DFT results

trigonal rubidium strontium bismuth bromide (RbSrBiBr$_{6}$) [#149] | CAM-B3LYP | bulk modulus 10 GPa
Na3LiSn2O6 [P1] | MS0 (remark: doubtful: it includes the strain energy of another functional's geometry) | formation energy -1.84 eV per atom
tetragonal TaAg$_{2}$Al$_{3}$ intermetallic [#99] | DFT (r2SCAN) | resistivity times mean free path, ρλ (along c) 19.21 10⁻¹⁶ Ω m²
rhombohedral LaPtNiAl intermetallic [#160] | r²SCAN+rVV10 | formation energy -0.84 eV per atom
rhombohedral Sr$_{2}$PtAl intermetallic [#160], -2% axial strain in the [11-20] direction | DFT (r2SCAN) (remark: without LO-TO splitting) | highest zone-center phonon 304 cm⁻¹
monoclinic MgGaTlSe$_{2}$Te$_{2}$ [#5] | r²SCAN+rVV10 | formation energy -0.59 eV per atom
orthorhombic Li$_{2}$CaCl$_{2}$Br$_{2}$ [#65] | hybrid DFT (HSE06) | electron effective mass 0.42 electron masses
monoclinic LuAlBr$_{4}$Cl$_{2}$ [#5] | GAM | electron effective mass 0.61 electron masses
LiVF6 [C2/m], +2.4% uniaxial strain along [001] | hybrid DFT (HSE06) | calculated smallest direct gap 4.954 eV
hexagonal BP [#194] | DFT (PBEsol) | density of states within about 0.2 eV of the Fermi level 0.271 states/eV per atom | mean Fermi velocity 10.60 10⁵ m/s | energy relative to the zinc blende structure 1116 meV/atom
Al5P3As2 [I-4m2] | DFT (r2SCAN) | formation energy -0.70 eV per atom
MgRuRhSi [F-43m] | DFT (PBEsol) | elastic Debye temperature 503.0 K
orthorhombic MoPt$_{3}$ intermetallic [#59], (100) in-plane biaxial strain of +1.6% | OFR2 | calculated band gap 0.00 eV
tetragonal AgCu$_{2}$PSe$_{4}$ [#121] | r²SCANh | calculated smallest direct gap 1.271 eV
tetragonal In$_{4}$P$_{3}$Sb [#121] | DFT (r2SCAN) | formation energy -0.31 eV per atom
Ta2NiAl3 [R-3m] | DFT (PBEsol) (remark: without LO-TO splitting) | highest zone-center phonon 554 cm⁻¹